Calculated properties

NbWS₂Se₂ [P3m1, trigonal]
functional: rev-vdW-DF2
remark: doubtful
density of states within about 0.4 eV of the Fermi level: 0.388 states/eV per atom

InGaZnO4 [R3m], (11-20) surface, 6.6 Å film
functional: DFT (PBEsol)
ionization potential: 6.4 eV

GeSi₃O₈ [Immm, orthorhombic]
functional: r2SCAN meta-GGA
calculated widest gap near the Fermi level: 4.736 eV
calculated gap between filled and empty levels: 4.736 eV

Sb₂S₃ (antimony trisulfide) [R3̄m, rhombohedral], Se incorporated on the S sublattice (SeS) (3-fold site), 1 in 21
functional: PBE+D3(BJ)
lattice constant a: 3.886 Å
lattice constant c: 27.26 Å
mean distance from the doped site to its 3 nearest neighbours: 2.786 Å
change in volume per atom: 0.587 %